crystal  space group  case  theory  remark  electronic density of states near the Fermi level (within about 0.4 eV) [states/eV per atom]
orthorhombic Pt3Au  Cmmm  -  r²SCAN  -  1.013
tetragonal Ba2ZrNbO6  P4/mmm  neutral vacancy on the oxygen sublattice (next to 1 Nb and 1 Zr), 30-atom cell  GGA-PBEsol  -  0.270
PdTaNbS6  Cm  neutral S interstitial, 27-atom cell  LDA  -  0.204
collapsed tetragonal CaFe2As2  I4/mmm  neutral Ca vacancy, 25-atom cell  GGA-PBE  -  0.684
Zr2Ti3N5  C2/m  Pb substituting for Ti (site 1 of 2), 1 in 9  LDA  -  0.385
cubic Na3AgIn2  Fd-3m  -  rev-vdW-DF2  -  0.343
trigonal TaNbC2  P3m1  neutral vacancy on the tantalum sublattice, 36-atom cell  GGA-PBEsol  -  0.591
NiCuAl2  P4/mmm  neutral Ni-on-Al antisite, 32-atom cell  PW91  -  0.324
trigonal NbSi2C3  P3m1  -  rSCAN  -  0.283
hexagonal Ta2NbN3  P-6  neutral vacancy on the tantalum sublattice (6-fold site), 36-atom cell  GGA-PBE  -  0.198
hexagonal In2Bi  P-6m2  neutral bismuth antisite on the indium site (14-fold site), 27-atom cell  r²SCAN  -  0.437
rhombohedral MoCoNiSi3  R3m  iron substituting for cobalt, 25% Fe  GGA-PBEsol  doubtful: the average over energy may be far from the value at the Fermi level itself, and can even change the other way  0.502
cubic Ba4Bi3  I-43d  lead substituting for bismuth, 1 in 12  TPSS  doubtful  0.664
orthorhombic Ti2WMoSi4  Pmm2  antimony substituting for silicon (next to 2 Mo, 6 Si, 3 Ti and 1 W), 25% Sb  r²SCAN  -  0.540
Sn5C3  P-43m  Si substituting for C, 8.33% Si  GGA-PBEsol  -  0.255
orthorhombic Ta2Nb2AsP3  Pmm2  -  r²SCAN  -  0.193